{"compound": "Ru4Zr5Sc", "space_group": "P4/mmm", "system": "substitutional sodium impurity at the zirconium site (site 3 of 3), 1/20 substitution", "method": "r2SCAN+SOC", "remark": "doubtful: it includes the strain energy of another functional's geometry", "energy of substitution [eV]": 2.74}
{"compound": "WPt2", "space_group": "Immm", "system": "Bi substituting for W, 1 in 9", "method": "r²SCAN", "energy of substitution [eV]": 2.51}
{"compound": "Si11C3", "space_group": "Cm", "system": "substitutional antimony impurity at the silicon site (site 7 of 11), 1/33 substitution", "method": "r2SCAN+SOC", "remark": "doubtful: it includes the strain energy of another functional's geometry", "energy of substitution [eV]": 1.57}
{"compound": "ordered In0.4Al0.6As0.4Sb0.6", "space_group": "Cm", "system": "substitutional selenium impurity at the arsenic site (next to 1 Al and 3 In), 1/6 substitution", "method": "r²SCAN", "energy of substitution [eV]": 0.29}
{"compound": "PdPtSi", "space_group": "Pm", "system": "substitutional gallium impurity at the platinum site (site 1 of 3), 1/12 substitution", "method": "PBEsol", "energy of substitution [eV]": 1.84}
{"compound": "Fe3TiC", "space_group": "Pm-3m", "system": "substitutional hafnium impurity at the titanium site, 1/8 substitution", "method": "PBEsol", "energy of substitution [eV]": -0.01}
{"compound": "Ti8C5", "space_group": "R-3m", "system": "Ge substituting for C (site 3 of 3), 1 in 10", "method": "PBEsol", "energy of substitution [eV]": 3.96}
{"compound": "CsC2N2I3", "space_group": "Pmmn", "system": "substitutional phosphorus impurity at the nitrogen site, 1/8 substitution", "method": "HSE06", "remark": "doubtful: it includes the strain energy of another functional's geometry", "energy of substitution [eV]": 1.59}
{"compound": "double perovskite TaAlCa2O6", "system": "substitutional fluorine impurity at the oxygen site (site 1 of 3), 1/24 substitution", "method": "r²SCAN", "energy of substitution [eV]": 1.49}
{"compound": "Si5C", "space_group": "P2/m", "system": "substitutional antimony impurity at the silicon site (site 3 of 5), 1/20 substitution", "method": "r2SCAN+SOC", "energy of substitution [eV]": 0.95}
{"compound": "ordered Bi2Se0.5S0.5", "space_group": "P-3m1", "system": "substitutional tellurium impurity at the selenium site, 1/6 substitution", "method": "HSE06", "remark": "doubtful: it includes the strain energy of another functional's geometry", "energy of substitution [eV]": 0.22}
{"compound": "Mg3Si2", "space_group": "P4/mbm", "system": "substitutional germanium impurity at the silicon site, 1/16 substitution", "method": "optPBE-vdW", "remark": "doubtful: it includes the strain energy of another functional's geometry", "energy of substitution [eV]": -0.22}